Computed values

r2SCAN predicts that BaMg₁₃ (Fm3̄c, cubic) has a Ba 5d contribution to N(E_F) in states per eV per Ba atom of 1.01.